DFT results

reaction Ru(dmbd)(CO)3* → Ru(dmbd)(CO)2* + CO* on Ru(10-15) precovered with 5.9 CO per nm², 1.69 nm² cell, dmbd: 2,3-dimethylbutadiene; r2SCAN+rVV10//rev-vdW-DF2 (remark: the same calculation in rev-vdW-DF2 missed its lab check on clean surfaces' barriers; no saddle, and the path may rise further); forward barrier on the proposed reaction coordinate, measured from the adsorbed reactant 0.39 eV